formula; system; functional; remark; result
amorphous InGaZnO4; "14 non-hydroxyl O atoms (those within 4 Å of the defect) at interstitial H (charge +1; as a hydroxyl; nearest metals Zn at 2.3 Å, Ga at 2.4 Å, Zn at 2.8 Å, In at 3.0 Å and Ga at 3.1 Å)"; DFT (r2SCAN); "not checked against measurements; a learned potential made the glass; the structure isn't a minimum in HSE06; includes a lasting rearrangement of the glass; without the cell's charged background, about 0.2 eV higher per unit of positive charge"; mean initial-state O 1s binding-energy shift (relative to the same atoms without the defect) 0.13 eV
amorphous In-Ga-Zn oxide (In:Ga:Zn = 1:3:2); "12 O atoms (those within 4 Å of the defect) at interstitial H (charge -1; as H on metal; nearest metals In at 1.8 Å, Zn at 2.0 Å, In at 2.8 Å, Ga at 2.9 Å and Zn at 3.2 Å)"; DFT (r2SCAN); "not checked against measurements; a learned potential made the glass; usually not the lowest form at this charge; without the cell's charged background, about 0.2 eV higher per unit of positive charge"; mean initial-state O 1s binding-energy shift (relative to the same atoms without the defect) -0.10 eV
a-InGaZnO (In:Ga:Zn = 2:1:1); "12 O atoms (those within 4 Å of the defect) at interstitial H (charge -1; as H on metal; nearest metals Zn at 1.6 Å, Ga at 1.8 Å, In at 3.0 Å, In at 3.2 Å and Zn at 3.3 Å)"; DFT (r2SCAN); "not checked against measurements; a learned potential made the glass; usually not the lowest form at this charge; without the cell's charged background, about 0.2 eV higher per unit of positive charge"; mean initial-state O 1s binding-energy shift (relative to the same atoms without the defect) -0.18 eV
amorphous Ga-Zn mixed oxide with a molar Ga-to-Zn ratio of 2:1; "13 non-hydroxyl O atoms (those within 4 Å of the defect) at interstitial H (charge +1; as a hydroxyl; nearest metals Ga at 2.2 Å, Ga at 2.3 Å, Ga at 2.6 Å, Ga at 2.8 Å and Ga at 3.4 Å)"; DFT (r2SCAN); "not checked against measurements; a learned potential made the glass; without the cell's charged background, about 0.2 eV higher per unit of positive charge"; mean initial-state O 1s binding-energy shift (relative to the same atoms without the defect) 0.08 eV
a-InGaZnO (In:Ga:Zn = 2:2:1); "13 non-hydroxyl O atoms (those within 4 Å of the defect) at interstitial H (charge +1; as a hydroxyl; nearest metals In at 2.6 Å, In at 2.8 Å, In at 2.9 Å, In at 3.0 Å and Ga at 3.1 Å)"; DFT (r2SCAN); "not checked against measurements; a learned potential made the glass; without the cell's charged background, about 0.2 eV higher per unit of positive charge"; mean initial-state O 1s binding-energy shift (relative to the same atoms without the defect) 0.14 eV
a-InGaZnO (In:Ga:Zn = 4:2:3); "11 O atoms (those within 4 Å of the defect) at an O vacancy (charge +2; the missing O was bonded to 1 In, 1 Ga and 2 Zn; nearest metals Zn at 2.1 Å, In at 2.5 Å, Ga at 2.6 Å, Zn at 2.7 Å and Zn at 3.5 Å)"; DFT (r2SCAN); "not checked against measurements; a learned potential made the glass; includes a lasting rearrangement of the glass; without the cell's charged background, about 0.2 eV higher per unit of positive charge"; mean initial-state O 1s binding-energy shift (relative to the same atoms without the defect) 0.15 eV
amorphous In-Ga mixed oxide with a molar In-to-Ga ratio of 3:1; "12 O atoms (those within 4 Å of the defect) at an O vacancy holding one H (charge -1; as H on metal; the missing O was bonded to 3 In and 1 Ga; nearest metals Ga at 1.6 Å, In at 2.3 Å, In at 2.6 Å, In at 3.0 Å and In at 3.6 Å)"; DFT (r2SCAN); "not checked against measurements; a learned potential made the glass; it may ionize in a larger cell; metals trap two of the electrons, and in HSE06 such forms are almost never as stable as charge +1; without the cell's charged background, about 0.2 eV higher per unit of positive charge"; mean initial-state O 1s binding-energy shift (relative to the same atoms without the defect) -0.05 eV
amorphous In-Ga oxide (In:Ga = 1:1); "12 non-hydroxyl O atoms (those within 4 Å of the defect) at interstitial H (charge -1; as a hydroxyl; nearest metals Ga at 2.4 Å, Ga at 2.4 Å, Ga at 2.6 Å, In at 2.9 Å and In at 3.1 Å)"; DFT (r2SCAN); "not checked against measurements; a learned potential made the glass; it may ionize in a larger cell; metals trap two of the electrons, and in HSE06 such forms are almost never as stable as charge +1; includes a lasting rearrangement of the glass; without the cell's charged background, about 0.2 eV higher per unit of positive charge"; mean initial-state O 1s binding-energy shift (relative to the same atoms without the defect) -0.01 eV
non-crystalline Hf₀.₅Zr₀.₅O₂ layer over a non-crystalline SiO₂ underlayer; model's 3 O atoms bonded to three Hf and one Zr in the amorphous Hf0.5Zr0.5O2 in a stack; PBEsol on HSE06 geometries; "atoms' shifts narrowly missed their lab check; one small model of the interface"; "mean initial-state O 1s binding-energy shift (relative to the mean line inside the amorphous Hf0.5Zr0.5O2) 0.20 eV; lowest initial-state O 1s binding-energy shift (relative to the mean line inside the amorphous Hf0.5Zr0.5O2) 0.00 eV; highest initial-state O 1s binding-energy shift (relative to the mean line inside the amorphous Hf0.5Zr0.5O2) 0.37 eV"
amorphous In-Ga-Zn oxide (In:Ga:Zn = 2:1:2); "11 non-hydroxyl O atoms (those within 4 Å of the defect) at interstitial H (charge -1; as a hydroxyl; nearest metals Zn at 2.5 Å, In at 2.6 Å, Ga at 2.6 Å, Zn at 2.6 Å and Zn at 2.7 Å)"; DFT (r2SCAN); "not checked against measurements; a learned potential made the glass; it may ionize in a larger cell; metals trap two of the electrons, and in HSE06 such forms are almost never as stable as charge +1; without the cell's charged background, about 0.2 eV higher per unit of positive charge"; mean initial-state O 1s binding-energy shift (relative to the same atoms without the defect) 0.02 eV
amorphous Ga-Zn mixed oxide with a molar Ga-to-Zn ratio of 5:1; "15 O atoms (those within 4 Å of the defect) at an O vacancy holding one H (charge +1; as H on metal; the missing O was bonded to 3 Ga; nearest metals Ga at 1.8 Å, Ga at 2.0 Å, Ga at 2.0 Å, Zn at 3.2 Å and Ga at 3.4 Å)"; DFT (r2SCAN); "not checked against measurements; a learned potential made the glass; includes a lasting rearrangement of the glass; without the cell's charged background, about 0.2 eV higher per unit of positive charge"; mean initial-state O 1s binding-energy shift (relative to the same atoms without the defect) 0.10 eV
amorphous In-Ga oxide (In:Ga = 2:1); "13 O atoms (those within 4 Å of the defect) at an O vacancy (charge 0; the missing O was bonded to 1 In and 2 Ga; nearest metals Ga at 2.0 Å, In at 2.1 Å, Ga at 2.3 Å, In at 2.4 Å and In at 3.2 Å)"; DFT (r2SCAN); "not checked against measurements; a learned potential made the glass"; mean initial-state O 1s binding-energy shift (relative to the same atoms without the defect) 0.12 eV
amorphous In-Ga-Zn oxide (In:Ga:Zn = 1:1:2); 90 O atoms, defect-free, quenched sample 6; DFT (r2SCAN); "not checked against measurements; a learned potential made the glass"; "mean initial-state O 1s binding-energy shift (of the 3 bonded to 1 In and 2 Ga, relative to the mean of all) 0.00 eV; mean initial-state O 1s binding-energy shift (of the 8 bonded to 1 In, 1 Ga and 1 Zn, relative to the mean of all) -0.18 eV; mean initial-state O 1s binding-energy shift (of the 13 bonded to 1 In, 1 Ga and 2 Zn, relative to the mean of all) 0.14 eV; mean initial-state O 1s binding-energy shift (of the 9 bonded to 1 In and 3 Zn, relative to the mean of all) -0.04 eV; mean initial-state O 1s binding-energy shift (of the 3 bonded to 4 Zn, relative to the mean of all) 0.08 eV"
a-InGaZnO (In:Ga:Zn = 1:2:1); "13 non-hydroxyl O atoms (those within 4 Å of the defect) at interstitial H (charge +1; as a hydroxyl; nearest metals Ga at 2.4 Å, Ga at 2.4 Å, Ga at 2.7 Å, Ga at 2.8 Å and Ga at 3.2 Å)"; DFT (r2SCAN); "not checked against measurements; a learned potential made the glass; includes a lasting rearrangement of the glass; without the cell's charged background, about 0.2 eV higher per unit of positive charge"; mean initial-state O 1s binding-energy shift (relative to the same atoms without the defect) 0.05 eV
amorphous In-Zn mixed oxide with a molar In-to-Zn ratio of 1:1; "10 non-hydroxyl O atoms (those within 4 Å of the defect) at interstitial H (charge +1; as a hydroxyl; nearest metals Zn at 2.2 Å, Zn at 2.4 Å, Zn at 2.5 Å, In at 2.6 Å and In at 2.7 Å)"; DFT (r2SCAN); "not checked against measurements; a learned potential made the glass; includes a lasting rearrangement of the glass; without the cell's charged background, about 0.2 eV higher per unit of positive charge"; mean initial-state O 1s binding-energy shift (relative to the same atoms without the defect) 0.07 eV
a-InGaZnO (In:Ga:Zn = 1:4:1); "11 O atoms (those within 4 Å of the defect) at an O vacancy holding one H (charge +1; as H on metal; the missing O was bonded to 1 In and 2 Ga; nearest metals Zn at 2.0 Å, In at 2.3 Å, Ga at 2.7 Å, Ga at 3.1 Å and Ga at 3.4 Å)"; DFT (r2SCAN); "not checked against measurements; a learned potential made the glass; includes a lasting rearrangement of the glass; without the cell's charged background, about 0.2 eV higher per unit of positive charge"; mean initial-state O 1s binding-energy shift (relative to the same atoms without the defect) 0.04 eV
amorphous In2O3; "10 non-hydroxyl O atoms (those within 4 Å of the defect) at interstitial H (charge +1; as a hydroxyl; nearest metals In at 2.7 Å, In at 2.7 Å, In at 2.7 Å, In at 2.8 Å and In at 2.9 Å)"; DFT (r2SCAN); "not checked against measurements; a learned potential made the glass; without the cell's charged background, about 0.2 eV higher per unit of positive charge"; mean initial-state O 1s binding-energy shift (relative to the same atoms without the defect) 0.11 eV